According to r²SCAN+SOC, TiCrRu5Ir in Amm2 (at 12 GPa) has a calculated band gap of 0.00 eV.
According to AM05, β1-trinickel silicide (uniaxial strain ∥ [110]: +1%) has a calculated band gap of 0.00 eV. When unstrained Ni3Si (Pm-3m) is measured, the band gap is 0 eV (metallic, no gap).
At the rVV10 level, AlSnSbTe4 in R3m shows a calculated band gap of 0.00 eV.
At the HSE level, Be2CdZn2S5 in R3m shows a calculated band gap of 3.24 eV.